Calculated properties

We ran r2SCAN+rVV10 on a single P adatom on the Mo(110) surface and found that its nearest-neighbor Mo distance at the saddle point of the minimum-barrier hop is 2.34 Å, its saddle-point height over the outermost atom of the clean surface, lowest-energy hopping path is 1.85 Å, its Bader charge at the saddle point of the lowest-barrier hop is -0.71 e and its magnitude of the adatom's Hirshfeld magnetic moment (spin only) at the easiest hop's transition state is 0.00 Bohr magnetons.